With r2SCAN, we obtain for substitutional F at the O site in a-InGaZnO with In:Ga:Zn = 1:1:4 (at an O site originally bonded to Zn at 1.94 Å, Zn at 1.99 Å, Zn at 2.01 Å, Zn at 2.02 Å, Fermi level at the conduction band minimum, against ½F2 and ½O2) (remark: a learned potential made the glass; not checked against measurements; one site in one model; may include the glass's own relaxation; in a larger cell the conduction band may take its electrons) a charged-state formation energy (q = -1) of 0.78 eV.